{"compound": "Ga2PAs", "space_group": "P3m1", "system": "on the lattice of Al2PAs", "experiment": "GaP0.5As0.5 (alloy, F-43m): smallest direct gap 2.04 eV (polycrystal, 1e+17 carriers per cm³, 300 K, electroreflectance)", "method": "GW (G0W0@LDA)", "calculated smallest direct gap [eV]": 1.176}